Calculations on magnesium monoxide (Fm-3m) (biaxially strained by -1.6% in the (111) plane) with HSE06@PBE yield a computed lowest direct bandgap of 6.463 eV. As measured, unstrained MgO (rock-salt, Fm-3m) has a band gap of 8.0 eV (approximate value).